Simulation summary

Calculations on BH3 adsorbed on the fluorinated m-HfO2(-111) surface with a surface F density of 18.3 nm⁻² (non-dissociative adsorption, θ = 0.76 nm⁻²) with RPBE-D3//r²SCAN+rVV10 (remark: not checked against measurements; the surface is metastable, as it has a lower form) yield an E_ads (vs. ½ B2H6) of 0.54 eV. Calculations on AlMe2Cl adsorbed on Si(111), with one F on each top Si atom (coverage 0.87 per nm², intact) with HSE06-D3//r²SCAN+rVV10 (remark: not checked against measurements; an idealized termination; at best metastable, as a reacted form is lower in r2SCAN+rVV10) yield an adsorption energy relative to ½ [AlMe2Cl]2 of 0.21 eV.